First-principles data

Within r2SCAN+rVV10, the etch step (*Si)2SiCl2 + H(g) → (*Si)SiHCl2 + *Si• (H• breaking the Si-Si back bond; once the site has reacted with 1 Cl2) on (2×1) Si0.5Ge0.5(100) with one chlorine atom chemisorbed on each atom of the surface dimers (at a site with one Si that starts bonded to Cl at 2.04, Cl at 2.06, Si at 2.33 and Si at 2.33 Å, whose 2.33 Å bond breaks, 1.22 nm² cell) (remark: includes the strain of a crowded layer; one random arrangement of the alloy) is found to have a bond length d_Si–H in the product for the bond formed in the reaction of 1.48 Å.